Simulation summary

When a substitutional Mg impurity at the Si site (site 3 of 5) in Sn3Si5 (No. 156) (sublattice concentration 1/20) is calculated with MACE-MPA-0 (machine-learned potential), the substitution energy is 0.81 eV.

When K substituting for Na (site 3 of 3) in Na5Cl4Br (C2/m) (1 in 15) is calculated with r2SCAN+rVV10 (remark: doubtful: it includes the strain energy of another functional's geometry), the substitution energy is -0.01 eV.

When In substituting for Tl in Mo3TlSe3 (P63/m) (1 in 4) is calculated with DFT (LDA) (remark: doubtful: it includes the strain energy of another functional's geometry), the substitution energy is 0.30 eV.

When a substitutional Sn impurity at the W site (site 1 of 2) in WMo3N4 (No. 8) (sublattice concentration 1/4) is calculated with DFT (r2SCAN), the substitution energy is 4.15 eV.